First-principles data

When an In atom (neighbours O at 2.13, 2.19, 2.20, 2.20 and 2.27 Å; H at 1.94 Å; nearest metal Zn at 3.15 Å; 1.94 Å from the defect) at an O vacancy holding two H (charge +2; as one H on metal and a hydroxyl; the missing O was bonded to 3 In and 1 Ga; nearest metals In at 2.1 Å, In at 2.2 Å, Ga at 2.3 Å, In at 2.4 Å and Ga at 3.4 Å) in am-InGaZnO4 is calculated with r²SCAN (remark: such values missed their lab check, which had only other elements; a learned potential made the glass), the quadrupole coupling constant C_Q of ¹¹⁵In is -137 MHz and the electric-field-gradient (EFG) asymmetry η is 0.23.